Calculated properties

r2SCAN gives ordered Sn0.375Ge0.625 [Cm] (remark: doubtful: it includes the strain energy of another functional's geometry) a formation energy per atom of 0.07 eV/atom.

PBE+D3(BJ) gives a two-dimensional (2D) nanosheet of Hg2Ga2SSe3 (remark: doubtful: it includes the strain energy of another functional's geometry) a formation energy per atom of -0.05 eV/atom.

PBE gives pyrite-type magnesium fluoride a formation energy per atom of -3.48 eV/atom. When MgF2 (P42/mnm) is measured, the formation enthalpy is -1120 kJ/mol (298 K).

optB88-vdW gives Sc2Sb2SeTe5 [R3m] (remark: doubtful: it includes the strain energy of another functional's geometry) a formation energy per atom of -0.75 eV/atom.

LAK predicts that Sn2InN [P63/mmc] (remark: doubtful: it includes the strain energy of another functional's geometry) has a formation energy per atom of 0.47 eV/atom.

LDA gives HfZrGe2O8 [P2] (remark: doubtful: it includes the strain energy of another functional's geometry) a formation energy per atom of -2.86 eV/atom.

PET-OMAD-S (machine-learned potential) gives Ta4WVC6 [P3m1] a formation energy per atom of -0.50 eV/atom.

SevenNet-0 (machine-learned potential) gives TiSi5C6 [P3m1] a formation energy per atom of -0.27 eV/atom.

PET-OMAD-S (machine-learned potential) predicts that Li7Ge2 [Cmmm] has a formation energy per atom of -0.34 eV/atom.

PET-MAD-S 1.6 (machine-learned potential) predicts that Mg2MoP2F [P-6m2] has a formation energy per atom of -1.16 eV/atom.

PET-OMat-S (machine-learned potential) gives ReSSe [P63mc] (remark: doubtful: it includes the strain energy of another functional's geometry) a formation energy per atom of -0.18 eV/atom.

PET-OMAD-S (machine-learned potential) predicts that CSi5 [Imm2] has a formation energy per atom of 0.10 eV/atom.

PBEsol gives NaCl-type calcium selenide a formation energy per atom of -2.04 eV/atom. As measured, it has a formation enthalpy of -88 kcal/mol (298 K).

r2SCAN gives SnGe13 [Cm] (remark: doubtful: it includes the strain energy of another functional's geometry) a formation energy per atom of 0.03 eV/atom.

RPBE gives PtPdSi [P-43m] (remark: doubtful: it includes the strain energy of another functional's geometry) a formation energy per atom of -0.65 eV/atom.

PBE gives BaSrGe2S6 [P-6m2] a formation energy per atom of -0.86 eV/atom.

LDA predicts that ordered WS1.5Se0.5 [Pmn21] (remark: doubtful: it includes the strain energy of another functional's geometry) has a formation energy per atom of -0.93 eV/atom.

PBE predicts that ordered Sc0.5Ga0.5N [R-3m] has a formation energy per atom of -1.12 eV/atom.

LDA gives 3R-tantalum diselenide (remark: doubtful: it includes the strain energy of another functional's geometry) a formation energy per atom of -0.83 eV/atom.

LDA gives Cd4S2SeTe [P4mm] (remark: doubtful: it relaxed to a cell whose proportions differ from the given one's by over 8%) a formation energy per atom of -0.45 eV/atom.

r2SCAN predicts that WP2 [Cmc21] has a formation energy per atom of -0.41 eV/atom.

PBEsol predicts that WSiC2 [P3m1] has a formation energy per atom of 0.22 eV/atom.

WC gives PbGeO2 [P4/nmm] (remark: doubtful: it includes the strain energy of another functional's geometry) a formation energy per atom of -1.08 eV/atom.

PBEsol gives geikielite (magnesium titanate) [R-3] a formation energy per atom of -3.02 eV/atom. When it is measured, the formation enthalpy is -1573 kJ/mol (geikielite, rhombohedral, 298 K).